Crystal  System  Functional  Remark  Shift in W 4f7/2 core ionisation energy relative to tungsten attached to 6 F in WF6 gas [eV]
La2O3(0001) (hexagonal, hydroxylated, 10.0 OH/nm²)  W atom (in F5W; bonded to 5 F, and to 2 O of the surface) of the adsorbed product of the step O-H* + WF6 → O-WF5* + HF, surface concentration Γ = 0.83 nm⁻²  HSE06 ΔSCF on r2SCAN+rVV10 geometries  not checked against measurements; one of several forms of this termination; the surface is metastable, as it has a lower form; the product may have lower forms; a little less sure, as it converged slowly; less sure for a transition metal in a compound  -6.38